With MACE-MPA-0 (machine-learned potential), we obtain for Y₂NO (R3̄m, No. 166) a shear modulus (Hill average) of 95.86 GPa, a Young's modulus (Hill average) of 235.3 GPa, an elastic constant C11 of 278.4 GPa, an elastic constant C12 of 83.93 GPa, an elastic constant C13 of 79.63 GPa and an elastic constant C33 of 253.8 GPa.